Computed values

At the hybrid DFT (HSE06) level, an O vacancy near the interface of SiO2 on the polar faces of 4H-SiC (3.1 Å into the amorphous SiO2 from interface 1, the Si face, (0001), of 4H-SiC against SiO2) (remark: one site in one model; a metastable level; this method missed its lab check) shows a trap energy E$_T$ − E$_V$ for the +2/+1 transition, with E$_V$ of 4H-SiC of 1.15 eV and a trap energy E$_T$ − E$_V$ for the +1/0 transition, with E$_V$ of 4H-SiC of 0.11 eV.